DFT results

Task: estimate the optB88-vdW result for YPt2Si in Pnma.
Answer: DOS near E$_{F}$ (about ±0.4 eV) 0.374 states/eV per atom

Q: What does PBEsol+D3(BJ) give for Ge$_{9}$Si$_{2}$C in P3m1, #156?
A: The DOS near E$_{F}$ (about ±0.4 eV) is 0.102 states/eV per atom.